Formula, System, Method, Remark, Lowest single-hop diffusion barrier for O₂ (q = 0) [eV]
molecular O₂ at an interstitial site in a-InGaZnO₄ generated with a cooling rate of 270 K/ps, average over sites adjacent to voids, HSE06 (relaxed in HSE06), a learned potential made the glass; not checked against measurements; it may sooner change its charge at most sites; a lower hop is often missed; one hop doesn't show how mobile it is, 1.59